Calculated properties

compound & symmetry & case & functional & remark & result \\
\hline
anatase TiO2 with 1 La for Ti and 1 Sb for Ti in 16 formula units & - & lowest arrangement found, stress-free, space group P1, the ideal anatase cell's axes a ≤ b & DFT (PBEsol) & not checked against measurements; functionals give different space groups; includes local shifts around the defects & mean Ti polar displacement ⟨u$_a$⟩ 0.022 Å; average polar shift of Ti in the b direction 0.006 Å; mean polar off-centring of titanium along the c axis 0.037 Å \\
amorphous In-Ga-Zn-O (In:Ga:Zn = 3:2:1) & - & O atom (bonded to 2 In and 1 Ga; 3.79 Å from the defect) at an O vacancy holding one H (charge -1; as H on metal; the missing O was bonded to 2 In, 1 Ga and 1 Zn; nearest metals Ga at 1.9 Å, Zn at 2.1 Å, In at 2.2 Å, In at 2.4 Å and In at 3.6 Å) & LAK on r²SCAN geometries & such values missed their lab check; a learned potential made the glass; it may ionize in a larger cell; metals trap two of the electrons, and in HSE06 such forms are almost never as stable as charge +1 & ¹⁷O quadrupolar coupling constant C_Q 3.92 MHz \\
hexagonal La$_2$O$_3$, clean (0001) surface & - & ordered monolayer of the thiol C8H18S (R-SH → RS* + H*, R = octyl, H* on a surface anion), 4.99 molecules per nm², 2 per cell & rev-vdW-DF2 & this kind of calculation missed its lab check; such tilts were far too large; includes a rearrangement of the surface & average inclination of the tails to the substrate normal 17.5 deg \\
N vacancy near the interface of SiO$_2$ on polar Al$_{0.25}$Ga$_{0.75}$N surfaces & - & 0.7 Å into the Al0.25Ga0.75N from interface 2, the N face, (000-1), of Al0.25Ga0.75N against SiO2, total charge +2, reaction: H in the N vacancy → the vacancy + H on a nearby anion & r2SCAN meta-GGA & one path at one site in one model; may include a change elsewhere in the stack; not checked against measurements & energy barrier from the initial state to the transition state 1.63 eV \\
Ru at the coincidence interface of Cu(111) with two sheets of 2H-MoS2 & - & most stable site, one solute atom per 1.04 nm², matched at 19:12 surface cells, rotated by 6.6°, MoS2 strained by -0.2% and -0.2% & r²SCAN+rVV10 & an idealized interface, with no sites tried inside the MoS2 & distance between the ruthenium solute and its closest sulfur neighbor 2.30 Å; distance between the ruthenium solute and its closest copper neighbor 2.66 Å; distance between the ruthenium solute and its closest molybdenum neighbor 2.88 Å; Bader charge on the Ru solute atom 0.09 e; Hirshfeld magnetic moment of the Ru solute 0.00 Bohr magnetons; Ru solute Voronoi volume 13.0 Å^3 \\
hexagonal InN & P6$_3$mc, no. 186 & wurtzite structure, in tension along [10-10], other stresses relaxed & r2SCAN meta-GGA & - & bond distance r_In–N (bond with the largest elongation, ε$_{tensile}$ = 12.5%) 2.261 Å; bond distance r_In–N (bond with the largest elongation, ε$_{tensile}$ = 15%) 2.293 Å; bond distance r_In–N (bond with the largest elongation, ε$_{tensile}$ = 16.2%) 2.303 Å; bond distance r_In–N (bond with the largest elongation, ε$_{tensile}$ = 16.9%) 2.309 Å; bond distance r_In–N (bond with the largest elongation, ε$_{tensile}$ = 17.2%) 2.306 Å \\
CH$_3$CHCH$_2$* → CH$_2$CHCH$_2$* + H* on Ir(211) precovered with 7.3 CO/nm² & - & 1.09 nm² cell & r²SCAN+rVV10//rev-vdW-DF2 & the same calculation in rev-vdW-DF2 missed its lab check on clean surfaces' barriers; the layer rearranges into a higher form than its reference, and a lower one may exist; the layer rearranges into a lower form than its reference; the layer has a lower arrangement that the search missed; the barrier may be too high, as the path starts above the reactants' lowest state & reverse activation energy relative to the separately adsorbed products 0.75 eV \\
the reaction Al(C2H5)3* → Al(C2H5)2* + C2H5* on Al-terminated θ-CuAl2(001) precovered with 2.2 hfac per nm² & - & 1.83 nm² cell, hfac: hexafluoroacetylacetonate & harmonic transition-state theory on optB88-vdW//rev-vdW-DF2 & the same calculation in rev-vdW-DF2 missed its lab check on clean surfaces' barriers; the layer rearranges into a lower form than its reference; the barrier may be too high, as the path starts above the reactants' lowest state; the surface itself rearranges; counts from the reactant's rearranged layer; the top may be too high, as its layer is in a higher form than the reactant's; the search may have missed a lower arrangement of the layer; only an estimate, as no saddle converged; may be too fast, as any rise to the separated fragments isn't counted & log10 of the forward rate constant in s⁻¹ at 200 °C 6.3; log10 of the forward rate constant in s⁻¹ at 300 °C 7.1; log10 of the forward rate constant in s⁻¹ at 400 °C 7.7 \\
β-Si$_3$N$_4$(0001) with surface group densities of 6.0 nm⁻² for OH and 6.0 nm⁻² for NH & - & etch step (*N)2SiF2 + HF(g) + NH3(g) → (*N)SiF3 + *NH + NH3(g) (HF breaking the Si-N back bond, with NH3 as the proton's relay; once the site has reacted with 1 HF; the site also has a dative bond to *NH2), 1.50 nm² cell & r²SCAN+rVV10 & a proton is already shared or passed in the adsorbed state; the saddle covers only a later part of the step; the surface is metastable, as it has a lower form & vibrational zero-point correction to ΔE‡ with respect to the pre-reaction adsorption complex -0.02 eV \\
surface obtained by adding 8.4 O atoms per nm² to the bare (100) face of TiN & - & recoil ejection of TiO from the surface, kick along the outward normal to the group TiO as a whole with ligands that it shared with its neighbours, which has 1 Ti-N, 3 Ti-O and 1 O-Ti bonds to the surface and whose Ti lies 0.25 Å below the highest atom, 0.71 nm² cell at 0 K & RPBE on r²SCAN geometries & not checked against measurements & unrelaxed removal energy of neutral TiO (all atoms fixed) 13.56 eV \\
reaction NiCp(NO)* → Ni(NO)* + (Cp)* on Ni-terminated δ-Ni2Si(100) (axes b < a < c) precovered with 2.9 N(CH3)2 per nm² & - & 1.05 nm² cell & harmonic transition-state theory on rev-vdW-DF2 & this method missed its lab check on clean surfaces' barriers; the layer rearranges into a higher form than its reference, and a lower one may exist; an adsorbate's ring lies on the surface, and has nearly left its metal; the barrier may be too high, as the path starts above the reactants' lowest state; a lower path, on which other bonds change too, may exist; may be too fast, as any rise to the separated fragments isn't counted & log10 of the forward rate constant in s⁻¹ at 200 °C -1.5; log10 of the forward rate constant in s⁻¹ at 300 °C 1.2; log10 of the forward rate constant in s⁻¹ at 400 °C 3.0 \\
the second intermediate in the aqueous cleavage of the Si-Ge bond of SiF3-Ge(SiH3)3 (a cluster model of SiGe) by OH⁻ & - & 3 further explicit waters, etchant at 1 mol/L, associative path; at this point: with the bond broken and a new group on the center & B3LYP-D4/C-PCM & - & d(Si–Ge) for the bond to the leaving group 4.648 Å; new Si–O bond length 1.576 Å; angle between the newly formed bond and the leaving-group bond 57 deg \\